Simulation summary

Within PBEsol ΔSCF on r2SCAN+rVV10 geometries, a Hf atom (in C12H30HfN3; bonded to 3 N and C, and to 2 O of the surface) of the adsorbed product of the step O-H* + Hf(NEt2)4 → O-Hf(NEt2)3* + HNEt2 on ($\bar{1}$11)-oriented monoclinic HfO$_2$ after surface hydroxylation (2.3 × 10¹⁴ terminal and 2.3 × 10¹⁴ bridging OH groups/cm²) (adsorption density 0.76 nm⁻²) (remark: its lab check passed, but had no case like this; its calibration, in a metal, may not carry over; the product may have lower forms; less sure for a transition metal in a compound) is found to have a binding energy E$_b$ of the hafnium 4f7/2 level with respect to the vacuum level of the surface without adsorbates (calibrated to one measured line) of 20.34 eV.
Within HSE06 ΔSCF on r2SCAN+rVV10 geometries, a Hf atom (in C6H16HfN2; bonded to 2 N, and to 2 O of the surface) of the adsorbed product of the step O-Hf(NEtMe)3* + H → O-Hf(NEtMe)2* + HNEtMe (earlier: Hf(NEtMe)4 binds at O-H and loses NEtMe as HNEtMe) on α-cristobalite SiO2(101) with 4.9 single silanols per nm² (coverage 0.61 per nm²) (remark: its lab check passed, but had no case like this; its calibration, in a metal, may not carry over; the product may have lower forms; about the mean of a spin-split line; less sure for a transition metal in a compound) is found to have a binding energy E$_b$ of the hafnium 4f7/2 level with respect to the vacuum level of the surface without adsorbates (calibrated to one measured line) of 20.72 eV.